## Cu2C3S3 (space group P-1)
PBEsol results
lattice constant a: 3.808 Å
lattice constant b: 8.235 Å
lattice constant c: 8.284 Å